Calculated properties

[r2SCAN+rVV10] cubic BaZrO₃(110)/SiO₂(100) [I4̄2d] interface: shortest distance across the interface = 1.61 Å
[r2SCAN+rVV10] face-centered cubic Rh(100)/cubic CuI(100) interface: shortest distance across the interface = 2.53 Å, interface dipole barrier = -0.356 eV
[r2SCAN+rVV10] tetragonal Ba₂Nb₅O₉(001)/tetragonal TiAlN₂(001) [rock salt (100)] interface: work of separation W_sep = 3.15 J m⁻², shortest distance across the interface = 2.06 Å, Φ(Ba₂Nb₅O₉) − Φ(TiAlN₂) = 1.36 eV
[r2SCAN with HSE06 band edges] a-HfO₂ covered by La₃Mg (remark: a learned potential made the glass; doubtful): Schottky barrier to the valence band = 4.55 eV